C10H12O14Y2 (#2)
functional: r2SCAN+rVV10
average Bader charge of Y: 2.36 e
average Bader charge of H: 0.26 e
average Bader charge of C: 1.03 e
average Bader charge of O: -1.29 e

ZrPdCuZn (#216)
functional: DFT (r2SCAN)
average Bader charge of Zr: 1.65 e
average Bader charge of Pd: -1.15 e
average Bader charge of Cu: -0.55 e
average Bader charge of Zn: 0.05 e

Fe2RhAu (#123)
functional: DFT (r2SCAN)
average Bader charge of Fe: 0.65 e
average Bader charge of Rh: -0.45 e
average Bader charge of Au: -0.84 e

C17H17NO2S (P-1)
functional: r2SCAN+rVV10
average Bader charge of C: 0.00 e
average Bader charge of H: 0.06 e
average Bader charge of O: -1.38 e
average Bader charge of N: -1.30 e
average Bader charge of S: 3.05 e

La3Ru4P4 (Immm)
functional: DFT (r2SCAN)
average Bader charge of La: 1.53 e
average Bader charge of Ru: -0.42 e
average Bader charge of P: -0.72 e

Fr2NaCdF6 (#225)
functional: DFT (r2SCAN)
average Bader charge of Fr: 0.94 e
average Bader charge of Na: 0.91 e
average Bader charge of Cd: 1.61 e
average Bader charge of F: -0.73 e

Li3Mn2NpSe6 (#12)
functional: DFT (r2SCAN)
average Bader charge of Li: 0.90 e
average Bader charge of Mn: 1.21 e
average Bader charge of Np: 1.89 e
average Bader charge of Se: -1.17 e

Y6TaO12 (R-3)
functional: DFT (r2SCAN)
average Bader charge of Y: 2.24 e
average Bader charge of Ta: 3.03 e
average Bader charge of O: -1.37 e

CaY4Se5 (#166)
functional: DFT (r2SCAN)
average Bader charge of Ca: 1.46 e
average Bader charge of Y: 1.69 e
average Bader charge of Se: -1.65 e

PaPt3 (#194)
functional: DFT (r2SCAN)
average Bader charge of Pa: 1.96 e
average Bader charge of Pt: -0.65 e

Ba2Ni3Ga5 (#72)
functional: DFT (r2SCAN)
average Bader charge of Ba: 1.20 e
average Bader charge of Ni: -0.52 e
average Bader charge of Ga: -0.17 e

YPt4Al (#65)
functional: DFT (r2SCAN)
average Bader charge of Y: 1.92 e
average Bader charge of Pt: -1.01 e
average Bader charge of Al: 2.13 e

SrPdAs2 (#63)
functional: DFT (r2SCAN)
average Bader charge of Sr: 1.45 e
average Bader charge of Pd: -0.40 e
average Bader charge of As: -0.52 e

Cu2GaSe2S (Cc)
functional: DFT (r2SCAN)
average Bader charge of Cu: 0.50 e
average Bader charge of Ga: 1.16 e
average Bader charge of Se: -0.64 e
average Bader charge of S: -0.88 e

NiPd8Pt2 (C2/m)
functional: DFT (r2SCAN)
average Bader charge of Ni: 0.41 e
average Bader charge of Pd: -0.01 e
average Bader charge of Pt: -0.18 e

AgSiTeO6 (#15)
functional: DFT (r2SCAN)
average Bader charge of Ag: 1.16 e
average Bader charge of Si: 3.32 e
average Bader charge of Te: 3.44 e
average Bader charge of O: -1.32 e